Simulation summary

1. amorphous-phase InGaZnO4, O atom (bonded to 2 In and 2 Zn; 3.27 Å from the defect) at an O vacancy (charge +2; the missing O was bonded to 2 In, 1 Ga and 1 Zn; nearest metals Ga at 2.1 Å, In at 2.4 Å, Zn at 2.6 Å, In at 2.8 Å and Zn at 3.2 Å): r2SCAN meta-GGA (remark: not checked against measurements; a learned potential made the glass; includes a lasting rearrangement of the glass; without the cell's charged background, about 0.2 eV higher per unit of positive charge; with the core hole its sign may differ) initial-state O 1s core-level shift (CLS) from the mean O binding energy in the defect-free film 0.40 eV, initial-state ΔBE(O 1s) vs. the same atom without the defect 0.30 eV